DFT results

With BEEF-vdW, we obtain for the (100) surface of YCoSi (P4/nmm) (5.9 Å film) a DOS near EF (about ±0.2 eV) of 0.941 states/eV per atom.